tetragonal ThIrGe3 (space group No. 107)
functional: r2SCAN+rVV10
calculated density: 11.03 g/cc
signed distance to the hull of all other phases (positive above): 22 meV per atom
cohesive energy per atom: 5.91 eV atom⁻¹
density of states at the Fermi energy: 0.32 per eV per atom

orthorhombic DyMnSi (space group No. 62), spin-restricted
functional: r2SCAN
calculated density: 7.93 g/cc
density of states at the Fermi energy: 0.819 per eV per atom

NaErCl4 (space group P2/c)
functional: r2SCAN+rVV10
calculated density: 3.53 g/cc
signed distance to the hull of all other phases (positive above): -1 meV per atom

ScCuSn (space group P63mc)
functional: r2SCAN
calculated density: 6.59 g/cc
signed distance to the hull of all other phases (positive above): 18 meV per atom
cohesive energy per atom: 4.30 eV atom⁻¹
density of states at the Fermi energy: 0.15 per eV per atom

SrCdOS (space group P63mc)
functional: r2SCAN
calculated density: 4.77 g/cc
signed distance to the hull of all other phases (positive above): -18 meV per atom
cohesive energy per atom: 4.08 eV atom⁻¹

hexagonal La3CuGaS7 (space group No. 173)
functional: r2SCANh
calculated density: 4.71 g/cc

tetragonal Zr2Si2AsTe (space group No. 139)
functional: r2SCAN
calculated density: 5.58 g/cc
signed distance to the hull of all other phases (positive above): 37 meV per atom
cohesive energy per atom: 5.16 eV atom⁻¹
density of states at the Fermi energy: 0.24 per eV per atom

cubic Mg2PtCd (space group No. 225)
functional: r2SCAN
calculated density: 8.46 g/cc
cohesive energy per atom: 3.07 eV atom⁻¹
density of states at the Fermi energy: 0.279 per eV per atom

PbInF7 (space group P-1)
functional: r2SCAN+rVV10
calculated density: 6.24 g/cc
signed distance to the hull of all other phases (positive above): 21 meV per atom
cohesive energy per atom: 3.74 eV atom⁻¹

Ti5SbTe2 (space group I4/mcm)
functional: r2SCAN
calculated density: 6.90 g/cc
signed distance to the hull of all other phases (positive above): 171 meV per atom
cohesive energy per atom: 4.29 eV atom⁻¹
density of states at the Fermi energy: 0.80 per eV per atom

cubic Ir2MnGe (space group No. 225)
functional: r2SCAN
calculated density: 15.15 g/cc
cohesive energy per atom: 5.65 eV atom⁻¹

CrFeP2 (space group P63/mmc)
functional: r2SCAN
calculated density: 5.75 g/cc
signed distance to the hull of all other phases (positive above): 155 meV per atom
cohesive energy per atom: 4.09 eV atom⁻¹
density of states at the Fermi energy: 0.42 per eV per atom